First-principles data

compound & space group & system & theory & remark & result \\
\hline
initially clean Mo(110) after adsorption of 3.6 N atoms per nm² & - & reaction 1/2 N2(g) → N(surface), surface area of 0.84 nm² per cell & r2SCAN+rVV10 & this method missed its lab check & mean ΔE_rxn from zero up to this coverage -2.06 eV; average ΔE of reaction over the coverage range from 1.2 per nm² to the present coverage -2.15 eV \\
B-doped wurtzite AlN with B on 12.5% of cation sites & - & zero stress, one Al42B6N48 special quasirandom structure (SQS) & HSE06 & this method missed its lab check & theoretical electronic band gap (counting any defect levels) 5.7 eV \\
a-InGaZnO4 (low density, 5.53 g/cc) & - & O atom (bonded to 2 In, 1 Ga and 1 Zn at 1.92 to 2.31 Å), pristine structure from quench run 2 & r2SCAN with semicore states & such values missed their lab check; a learned potential made the glass & nuclear quadrupole coupling constant C_Q of ¹⁷O 4.06 MHz \\
[Zn(H2O)6]²⁺(aq) + C2H4N4(aq) ⇌ [Zn(C2H4N4)(H2O)5]²⁺(aq) + H2O & - & ligand, in any protonation state: 3-amino-1,2,4-triazole & PBE0-D3(BJ)/SMD//B3LYP-D4 with 12 explicit outer waters & the same calculation in ωB97M-V/SMD missed its lab check; the method's mean absolute error on like measurements is 2.2 log units & lg K for complex formation at 25 °C 3.5 \\
3R-MoS2 & - & H_S, at the 3a Wyckoff position with 3 Mo nearest neighbours, average distance 2.40 Å & DD-RSH-CAM & this method missed its lab check & most positive thermodynamically stable charge state 1 e; lowest stable charge state -1 e \\
CuAl2 & I4/mcm & Al_i, in an interstitial hole (non-split), lowest formation energy among the sites found & RPBE + dilute-defect thermodynamics & not checked against measurements & effective defect formation energy E_f,eff from the local Arrhenius slope of concentration at 300 °C, stoichiometric compound 1.82 eV; apparent activation energy of defect formation at 300 °C for a 0.2 at.% Al excess 1.63 eV; apparent activation energy of defect formation at 300 °C for a 0.2 at.% Cu excess 2.01 eV \\
an O vacancy with added 2 F near the interface of amorphous SiO2 on amorphous InGaZnO4 (model 2) & - & 1.8 Å into the amorphous SiO2 from interface 2 & HSE06 & one site in one model; not checked against measurements & binding energy (positive if bound) relative to 2 separate atoms of interstitial F 5.4 Å into the amorphous SiO2, Fermi level at the VBM of amorphous InGaZnO4 1.28 eV; binding energy relative to 2 separated F interstitials 5.4 Å deep in amorphous SiO2 (positive for binding), with the Fermi level at the a-InGaZnO4 midgap 3.90 eV; BE (positive if bound) vs. 2 separate interstitial F 5.4 Å into a-SiO2, EF set at the a-InGaZnO4 CBM 5.31 eV \\
aqueous-phase [Cu(CH3S)(H2O)4]+ & - & square pyramidal, doublet, ligand bound by 1 thiol S; ligand, in any protonation state: methanethiolate & B3LYP-D4/C-PCM with 12 explicit outer waters & a structure keeps a stray imaginary mode & mean bond length from Cu to the ligand's thiol S 2.321 Å; ⟨r(Cu–OH2)⟩ 2.123 Å; total number of HBs donated to the outer solvating waters 8; nHB accepted from outer-shell waters 3 \\
the gas-phase reaction InH3(OH2) → InH3 + H2O & - & - & PBE0-D3(BJ) & this method missed its lab check & bond dissociation enthalpy, ΔH_298 42.2 kJ/mol; entropy of reaction, ΔS_rxn (T = 298 K, P = 1 bar) 104 J/(mol K) \\
Zr5Sb3Se & P63/mcm & crystal structure from r2SCAN & LAK & - & ballistic conductance per unit area across the (0001) plane 0.433 ×10¹⁵ S/m²; ballistic conductance per unit area across the (10-10) plane 0.301 ×10¹⁵ S/m²; ballistic conductance per unit area across the (11-20) plane 0.304 ×10¹⁵ S/m²; ballistic conductance per unit area across the (10-11) plane 0.401 ×10¹⁵ S/m² \\
Co(CH3CH(CH3)NC(CH3)NC(CH3)CH3)(iPr-amd) adsorbed on Co/Si-terminated CoSi(100) & - & iPr-amd: N,N'-diisopropylacetamidinate & r2SCAN+rVV10//rev-vdW-DF2 & the same calculation in rev-vdW-DF2 missed its lab check; some starts fell apart, so it may be short-lived; the slab's lower magnetic state isn't used & formation energy w.r.t. Co(s) + CH4(g) + NH3(g) + H2(g) 13.31 eV \\
dissociation step *CHCO → *CH + *CO on the (211) facet of Rh & - & - & harmonic transition-state theory on rev-vdW-DF2 & this method missed its lab check on barriers & log10 of the forward rate constant in s⁻¹ at 200 °C 7.1; log10 of the forward rate constant in s⁻¹ at 300 °C 8.3; log10 of the forward rate constant in s⁻¹ at 400 °C 9.1; log10 of the reverse rate coefficient in s⁻¹ per surface site at 300 °C, for unit coverages of the reacting species -0.2 \\
Al-doped rutile TiO2 with 1 Al replacing Ti and 1 interstitial H per 8 formula units & - & lowest-energy site configuration examined, film of (001) orientation biaxially strained to 0%, P1 space group, axes as in ideal rutile with b ≥ a & PBEsol & not checked against measurements; undoped rutile TiO2 comes out much too soft; includes local shifts around the defects & mean polar off-centring of titanium along the a axis 0.046 Å; mean polar off-centring of titanium along the b axis 0.004 Å; mean polar off-centring of titanium along the c axis 0.053 Å; P_ion (formal charges) 11.9 μC/cm2 \\
(-111)-oriented monoclinic HfO2 after surface hydroxylation (2.3 × 10¹⁴ terminal and 2.3 × 10¹⁴ bridging OH groups/cm²) & - & O atom (in C3H9HfO3; bonded to C and Hf, and to Hf of the surface; one of 2 alike) of the adsorbed product of the step O-H* + Hf(OMe)4 → O-Hf(OMe)3* + MeOH, coverage 0.76 × 10¹⁴ cm⁻² & r2SCAN ΔSCF on r2SCAN+rVV10 geometries & its lab check passed, but had no case like this; the product may have lower forms & binding energy Eb of the oxygen 1s level with respect to the vacuum level of the surface without adsorbates (calibrated to one measured line) 536.93 eV; ΔBE(O 1s) vs. the substrate peak 1.73 eV; initial-state component of the O 1s binding energy shift with respect to the substrate line 0.92 eV; O 1s final-state shift vs. the substrate line 0.81 eV \\
Y3Ni6Ga2 & Im-3m & crystal structure from r2SCAN & LAK + Boltzmann transport with a constant mean free path & not checked against measurements & transverse orbital magnetoresistance ratio averaged over three axes for field times mean free path of 100 T nm 4.6 %; transverse orbital magnetoresistance ratio averaged over three axes for field times mean free path of 1000 T nm 94 %; longitudinal orbital magnetoresistance Δρ/ρ at Bℓ = 100 T nm, averaged over three axes 2.5 %; longitudinal orbital magnetoresistance Δρ/ρ at Bℓ = 1000 T nm, averaged over three axes 32 % \\
gaseous B(CF3)3⁺ & - & doublet, rearranged, cation of: tris(trifluoromethyl)borane & ωB97X-D3(BJ) & the ion is at best metastable & energy of zero-point vibrations 1.284 eV \\
Cl at the symmetric tilt GB in hcp Ru with boundary plane (11-22) and tilt axis [1-100] & - & sitting substitutionally on Ru positions, solute excess counted as 1.06 solute atoms per nm² & LAK + Landauer transport & the same calculation in r2SCAN missed its lab check on pure metals' clean boundaries; may not be converged & increase in resistance-area product over the clean boundary 0.094 fΩ m²; ASR (area-specific resistance) 0.487 fΩ m²; mean electron reflection probability 45.1 %; Landauer G/A 0.9251 ×10¹⁵ S/m² \\
gas-phase negative ion formation via e⁻ + VO2F → VO2 + F⁻ & - & - & CCSD(T)//ωB97X-D3(BJ) & not checked against measurements; some of this molecule's thresholds have a large triples correction & reaction threshold energy from thermochemistry at 0 K 2.60 eV \\
aqueous conversion of [Zn(C2H3N3)(H2O)5]²⁺ (octahedral, singlet, ligand bound by 1 ring N, protonated at ring N) to [Zn(C2H3N3)(H2O)4]²⁺ (trigonal bipyramidal, singlet, ligand bound by 1 ring N, protonated at ring N) & - & balanced by liquid water; ligand, in any protonation state: 1,2,3-triazole & LC-ωPBE-D3(BJ)/SMD//B3LYP-D4 with no outer waters & not checked against measurements & standard Gibbs energy difference (products − reactants) at 25 °C 3.4 kJ/mol \\
gas-phase dissociative electron attachment e⁻ + InH2(NEt2) → InH2⁻ + NEt2 & - & - & CCSD(T)//ωB97X-D3(BJ) & not checked against measurements & reaction threshold energy from thermochemistry at 0 K 1.38 eV \\
gas-phase reaction Ta(NEtMe)5 + H2S → Ta(NEtMe)4(SH) + HNEtMe & - & - & PBE0-D3(BJ) & not checked against measurements; the barrier from the reactants' complex may be much higher & one-step enthalpic barrier at 298 K, measured from the isolated reactants 13.3 kJ/mol; Eyring activation entropy of one step at 298 K and 1 bar, with separated reactants as reference -175 J/(mol K) \\
octafluorocyclobutane adsorbed on bare θ-TaN(0001), ending in Ta & - & undissociated, 1.12 molecules/nm² & r2SCAN+rVV10 & the surface is metastable, as it has a lower form; at best metastable, as a reacted form is lower in r2SCAN+rVV10 & adsorbate net charge from Bader analysis -0.10 e; work function shift upon adsorption -0.25 eV \\
gas-phase reaction Ta(NEt)F3 → Ta(NEt)F2 + F & - & - & r2SCAN-D4//PBE0-D3(BJ) & - & bond dissociation enthalpy, ΔH_298 625.6 kJ/mol \\
two-atom system of uncharged Ge and Ta in free space & - & lowest-energy state found, with respect to the isolated atoms & scalar-relativistic MP2 & not checked against measurements; lacks spin-orbit coupling, which matters here & interaction energy at a separation of 1 Å 174.6 eV; interaction energy at a separation of 1.1 Å 109.5 eV; interaction energy at a separation of 1.2 Å 69.09 eV; interaction energy at a separation of 1.3 Å 43.71 eV; interaction energy at a separation of 1.4 Å 27.63 eV; interaction energy at a separation of 1.5 Å 17.16 eV \\
TiSi2 & Fddd & C54 cell with b < a < c, fully relaxed shear deformation in the (001)[100] slip system & r2SCAN & - & Cauchy shear stress at 21% shear strain 15.6 GPa; Cauchy shear stress at 24.5% shear strain 16.3 GPa; Cauchy shear stress at 26.2% shear strain 15.9 GPa; Cauchy shear stress at 28% shear strain 15.1 GPa \\
two-atom system of uncharged Ba and Os in free space & - & lowest-energy state found, with respect to the isolated atoms & scalar-relativistic Hartree-Fock & not checked against measurements; lacks spin-orbit coupling, which matters here & interaction energy at a separation of 1.2 Å 136.3 eV; interaction energy at a separation of 1.3 Å 87.06 eV; interaction energy at a separation of 1.4 Å 55.81 eV; interaction energy at a separation of 1.5 Å 35.81 eV; interaction energy at a separation of 1.6 Å 23.00 eV; interaction energy at a separation of 1.8 Å 9.491 eV \\
H-capped silicon (100)-(2×1) surface, one H on each atom of the dimers & - & (cyclopentadienyl)trimethoxohafnium adsorbed, lateral cell area 1.18 nm², under 10 Pa of gas & transition-state theory on r2SCAN+rVV10 & not checked against measurements & log10 of the equilibrium fractional coverage by the intact molecule at 250 °C, ignoring reactions -10.9 \\
(Zn, W) co-doped layered hexagonal AlN with 25% Zn and 8.33% W on the cation sites, layers held flat & - & zero stress, one Al32Zn12W4N48 special quasirandom structure (SQS) & r2SCAN+rVV10 & not checked against measurements; an electronic state is unsure & a-axis lattice constant 3.346 Å; c 4.299 Å \\
two-atom system of uncharged H and Mo in free space & - & lowest-energy state found, with respect to the isolated atoms & scalar-relativistic Hartree-Fock & not checked against measurements & interaction energy at a separation of 0.25 Å 559.2 eV; interaction energy at a separation of 0.3 Å 388.6 eV; interaction energy at a separation of 0.35 Å 280.3 eV; interaction energy at a separation of 0.4 Å 205.6 eV; interaction energy at a separation of 0.45 Å 152.2 eV; interaction energy at a separation of 0.5 Å 113.5 eV \\
zinc-blende InP & F-43m & Fe on In's site, neutral, 5 unpaired electrons & HSE06 & - & Fe–P distance to the 4 nearest P neighbors 2.40 Å; Fe–P bond-stretching stiffness for each of the 4 P atoms closest to Fe 4.6 eV/Å² \\
oxygen vacancy near the a-HfO2/a-InGa3Zn2O8 interface & - & a-HfO2 side, 2.0 Å from interface 1, local coordination 3 Hf + 1 Zn & HSE06 & one site in one model; a charge may be bound only by the small cell; this method missed its lab check & a_iso (177Hf, atom with the most spin, q = +1) 86.1 MHz \\
monoclinic ZrO2 & P21/c & Ge on Zr's site, net spin 0 μB at charge 0 and 1 μB at charge -1 & DD-r2SCAN & one charge is never the lowest (negative U); from an extrapolated curve; such values missed their lab check & lattice relaxation energy in charge state -1, starting from the relaxed structure of charge state 0 1.85 eV; Huang–Rhys S of the final charge state -1 after a vertical transition at the geometry of charge state 0 58 \\